First-principles data

transition-state theory on optB88-vdW//r2SCAN+rVV10 run on a-SiO2 surface terminated by 4.1 Si-CH3 nm⁻², reaction MoOCl4 → MoOCl3* + Cl* (opening one of the surface's Si-O bonds), 1.45 nm² supercell, gas pressure 10 Pa (remark: r2SCAN+rVV10 missed its lab check on sticking probabilities; a higher saddle may lie on the way; may include the release of crowding strain; one patch of a glass that a learned potential made; the slab may have a lower form; with estimated vibrations) finished: lg(k/s⁻¹) for the reaction starting from the adsorbed state, 250 °C = -1.3
transition-state theory on ωB97M-V//r2SCAN+rVV10 run on amorphous Si3N4 film surface with NH2 and NH site densities of 4.3 and 4.3 nm⁻², respectively, reaction N-H* + SiH3Cl → N-SiH2Cl* + H2, 1.16 nm² supercell, gas pressure 10 Pa (remark: r2SCAN+rVV10 missed its lab check on sticking probabilities; its edge-sharing tetrahedra may be unusually reactive; one patch of a glass that a learned potential made; other bonds change too; the slab has a lower form; with estimated vibrations) finished: lg(k/s⁻¹) for the reaction starting from the adsorbed state, 250 °C = -2.6